At the r2SCAN+rVV10 level, Pb(111)/B-terminated ReB2(0001) (rhenium diboride structure) shows a work of separation of 0.88 J/m², a work of adhesion (at most twice the metal's surface energy) of 0.88 J/m², a contact angle of 28 degrees and a spacing of 2.63 Å.